AgS2Sc (R3m), (11-20) surface, 5.5 Å film / GGA-PBE / electron affinity χ: 4.06 eV
O2Zr, (010) slab, about 8 Å thick, with Sn for the outermost Zr / r²SCAN / electron affinity χ: 4.10 eV
corundum-type In2O3 (R-3c), (0001) surface, 7.3 Å film / PBE0@PBE / electron affinity χ: 4.57 eV [lab value: In2O3 (Ia-3): electron affinity = 4.45 eV]
Ga2AlPAs2 (P3m1), (11-20) surface, 5.9 Å film / PBE+D3(BJ) / electron affinity χ: 4.93 eV
Ga8Se5TeS2, sheet / MS2 (remark: doubtful) / electron affinity χ: 3.59 eV
PbSeSnTe (P4/nmm), (100) surface, 8.8 Å film / LAK / electron affinity χ: 3.63 eV
R8 Sn, (11-20) surface, 12.7 Å film, hydrogen-capped / r²SCAN / electron affinity χ: 4.20 eV
cubic AlCs3F6 (Fm-3m), (110) surface, 9.8 Å film / PBE0@PBE / electron affinity χ: 1.18 eV
O2Ti, (001) slab, about 9 Å thick / HSE / electron affinity χ: 3.42 eV
InSb3Se2Te4 (Pm), sheet, 1 layer / PBE+D3(BJ) (remark: doubtful) / electron affinity χ: 4.44 eV
BiSbTe3 (R3m), two-dimensional structure, 3 layers / DFT-LDA (remark: doubtful) / electron affinity χ: 4.46 eV
C2NbSi (R3m), (11-20) surface, 6.4 Å film / GGA-PBE / electron affinity χ: 4.04 eV
Hf2MgO5 (Cmcm), (001) surface, 10.5 Å film / PW91 / electron affinity χ: 1.98 eV
CSi (P-6m2), two-dimensional structure, 4 layers / DFT-LDA (remark: doubtful) / electron affinity χ: 3.74 eV [lab value: CSi (6H, P63mc): electron affinity = 3.45 eV]
rock-salt AgCl (Fm-3m), (001) surface, 16.8 Å film / GGA-PBE / electron affinity χ: 4.52 eV [lab value: AgCl (Fm-3m): electron affinity = 3 eV]
BrFN2Ti2 (Pmm2), two-dimensional structure, 2 layers / LDA+U (remark: doubtful) / electron affinity χ: 5.33 eV
ScNbO4 (Pmn21), (100) surface, 10.2 Å film / GGA-PBE / electron affinity χ: 4.31 eV
CaCl2, (001) slab, about 10 Å thick, with Ba for the outermost Ca / GGA-PBEsol / electron affinity χ: 1.17 eV
WZ AsGa, (10-10) surface, 10.4 Å film / GGA-PBE / electron affinity χ: 3.89 eV [lab value: AsGa (F-43m): electron affinity = 4.07 eV (p-type)]
H4MgO4Zn, neutral v_O center (3-fold site) in a sheet, 20-atom cell / GGA-PBE (remark: doubtful) / electron affinity χ: 1.12 eV
BN (Fmm2), two-dimensional structure, 2 layers / LAK / electron affinity χ: 1.18 eV [lab value: BN (cubic, F-43m): electron affinity = -0.3 eV]
AlGa3Sb4 (Cm), (010) surface, 8.7 Å film / GGA-PBEsol / electron affinity χ: 4.06 eV
GaInSeTe (R3m), two-dimensional structure, 1 layer / DFT-LDA (remark: doubtful) / electron affinity χ: 4.82 eV
Cd5S3SeTe (R3m), (11-20) surface, 8.5 Å film / PBE+D3(BJ) / electron affinity χ: 4.16 eV